Simulation summary

## vacancy-compensated Er-doped Pca2₁ HfO2, Er on 6.25% of cation sites and vacancies on 1.56% of O sites, in-plane lattice fixed to the polar phase's (111) plane at +2% biaxial strain, most stable orientation of this phase, one Hf30Er2O63 special quasirandom structure
HSE06 on r2SCAN+rVV10 geometries results
remark: not checked against measurements; 4f levels left out
highest filled level relative to the polar Pca21 film's (aligned at the anions): 0.00 eV
lowest empty level relative to the polar Pca21 film's (aligned at the anions): 0.00 eV

## antipolar Pbca phase of HfO2 with Mg substituted on 3.12% of the cation sites and 1.56% of the O sites vacant for charge compensation, in-plane lattice fixed to the polar phase's (001) plane at +2% biaxial strain, most stable orientation of this phase, one Hf31MgO63 special quasirandom structure
HSE06 on r2SCAN+rVV10 geometries results
remark: not checked against measurements
highest filled level relative to the polar Pca21 film's (aligned at the anions): -0.06 eV
lowest empty level relative to the polar Pca21 film's (aligned at the anions): 0.14 eV

## P42/nmc-phase Hf0.5Zr0.5O2 whose cation sites are 6.25% Mg and whose O sites are 3.12% vacant, the vacancies compensating the dopant, in-plane lattice fixed to the polar phase's (111) plane at 0% biaxial strain, most stable orientation of this phase, one Hf15Zr15Mg2O62 special quasirandom structure
HSE06 on r2SCAN+rVV10 geometries results
remark: not checked against measurements; the tetragonal cell is distorted, and is tetragonal only on average
highest filled level relative to the polar Pca21 film's (aligned at the anions): -0.12 eV
lowest empty level relative to the polar Pca21 film's (aligned at the anions): 0.28 eV

## antipolar orthorhombic (Pbca) Hf0.5Zr0.5O2 with Be on 3.12% of the cation sites and compensating vacancies on 1.56% of the O sites, clamped to the polar phase's (001) plane at +2% biaxial strain, in its own lowest orientation, one quasi-random Zr16Hf15BeO63 cell
HSE06 on r2SCAN+rVV10 geometries results
remark: not checked against measurements
highest filled level relative to the polar Pca21 film's (aligned at the anions): -0.11 eV
lowest empty level relative to the polar Pca21 film's (aligned at the anions): 0.03 eV

## vacancy-compensated Y-doped Pca2₁ HfO2, Y on 12.5% of cation sites and vacancies on 3.12% of O sites, in-plane lattice fixed to the polar phase's (111) plane at +2% biaxial strain, most stable orientation of this phase, one Hf28Y4O62 special quasirandom structure
HSE06 on r2SCAN+rVV10 geometries results
remark: not checked against measurements
highest filled level relative to the polar Pca21 film's (aligned at the anions): 0.00 eV
lowest empty level relative to the polar Pca21 film's (aligned at the anions): 0.00 eV

## non-polar Pbcn phase of Hf0.5Zr0.5O2 with 6.25% of the cations replaced by Sn, in-plane lattice fixed to the polar phase's (111) plane at +2% biaxial strain, most stable orientation of this phase, one Hf15Zr15Sn2O64 special quasirandom structure
HSE06 on r2SCAN+rVV10 geometries results
remark: not checked against measurements
highest filled level relative to the polar Pca21 film's (aligned at the anions): -0.24 eV
lowest empty level relative to the polar Pca21 film's (aligned at the anions): 0.23 eV

## antipolar orthorhombic (Pbca) Hf0.5Zr0.5O2 with Ca on 6.25% of the cation sites and compensating vacancies on 3.12% of the O sites, clamped to the polar phase's (001) plane at +2% biaxial strain, in its own lowest orientation, one quasi-random Hf15Zr15Ca2O62 cell
HSE06 on r2SCAN+rVV10 geometries results
remark: not checked against measurements
highest filled level relative to the polar Pca21 film's (aligned at the anions): -0.13 eV
lowest empty level relative to the polar Pca21 film's (aligned at the anions): 0.18 eV

## vacancy-compensated Ca-doped HfO2 (monoclinic, P21/c) with 6.25% Ca on cation sites and 3.12% vacancies on O sites, in-plane lattice fixed to the polar phase's (001) plane at +2% biaxial strain, most stable orientation of this phase, one Hf30Ca2O62 special quasirandom structure
HSE06 on r2SCAN+rVV10 geometries results
remark: not checked against measurements
highest filled level relative to the polar Pca21 film's (aligned at the anions): 0.07 eV
lowest empty level relative to the polar Pca21 film's (aligned at the anions): 0.08 eV

## vacancy-compensated Gd-doped HfO2 (monoclinic, P21/c) with 6.25% Gd on cation sites and 1.56% vacancies on O sites, in-plane lattice fixed to the polar phase's (111) plane at +2% biaxial strain, most stable orientation of this phase, one Hf30Gd2O63 special quasirandom structure
HSE06 on r2SCAN+rVV10 geometries results
remark: not checked against measurements; 4f levels left out
highest filled level relative to the polar Pca21 film's (aligned at the anions): -0.13 eV
lowest empty level relative to the polar Pca21 film's (aligned at the anions): 0.23 eV